Calculated properties

HSE run on K2InPuF8 [I-4m2] finished: calculated smallest direct gap = 2.94 eV
GW (G₀W₀@r2SCAN) run on perovskite SrTaO2N finished: calculated smallest direct gap = 2.16 eV, spectral weight of the quasiparticle peak at the VBM = 0.76, Z(CBM) = 0.79, calculated band gap with SOC = 2.07 eV, calculated minimum direct band gap with spin-orbit coupling = 2.07 eV; vs experiment: optical gap = 2.1 eV (perovskite, powder, 298 K, diffuse reflectance onset), optical gap = 2.2 eV (perovskite, diffuse reflectance)
HSE run on CaYbPI [R3m] finished: calculated smallest direct gap = 1.48 eV, calculated band gap with SOC = 0.86 eV, calculated minimum direct band gap with spin-orbit coupling = 0.93 eV
HSE run on Rb2TlMgF5 [Immm] finished: calculated smallest direct gap = 6.12 eV, calculated band gap with SOC = 5.47 eV, calculated minimum direct band gap with spin-orbit coupling = 5.87 eV
r2SCAN+U run on CoFe3Sb2(PO4)6 [R3] finished: calculated smallest direct gap = 1.53 eV, calculated band gap with SOC = 1.47 eV
HSE run on Ag2HPO4 [P3112] finished: calculated smallest direct gap = 3.10 eV, calculated band gap with SOC = 2.89 eV
r2SCAN+rVV10 run on Cs2EuAt4 [I4/mmm] finished: calculated smallest direct gap = 1.13 eV, calculated band gap with SOC = 0.83 eV
r2SCAN+rVV10 run on Tl6MgI2Br6 [Fm-3m] finished: calculated smallest direct gap = 2.74 eV, calculated band gap with SOC = 2.18 eV